First-principles data

| crystal | symmetry | theory | CIE L* | colour parameter a* | b* value | C* value in CIELAB color space |
|---|---|---|---|---|---|---|
| Sr3Pt4As4 | Pmmm | r2SCAN | 69 | 2 | 4 | 4 |
| BaMg3Au | #11 | r2SCAN | 86 | 1 | 1 | 2 |
| La3Pd4In2 | #12 | r2SCAN | 75 | 5 | 9 | 10 |
| La2NiCu3 | #25 | r2SCAN | 79 | 1 | 3 | 3 |
| TiMnFeSn | #216 | r2SCAN | 77 | 1 | 5 | 6 |
| RhSn | #194 | r2SCAN | 81 | 0.00 | 8 | 8 |
| Zr4Ga2CN | #164 | r2SCAN | 77 | 0.00 | 0.00 | 1 |
| FeRhAl2 | #123 | r2SCAN | 79 | 2 | 14 | 14 |
| Sc3Hf4TaN8 | #166 | r2SCAN | 94 | -9 | 31 | 32 |
| Rh4Zn3Ga | #139 | r2SCAN | 75 | -2 | -2 | 3 |
| LaCo2Ru | #166 | r2SCAN | 81 | 0.00 | -1 | 1 |
| W2Be17 | #166 | r2SCAN | 74 | 2 | 3 | 3 |